FeCo14Ge (P4/mmm) was studied in r2SCAN meta-GGA, where its electronic DOS at the Fermi energy equals 0.67 per eV per atom.

Within r2SCAN meta-GGA, Fe3Ge2 (R-3m) is found to have an electronic DOS at the Fermi energy of 0.51 per eV per atom.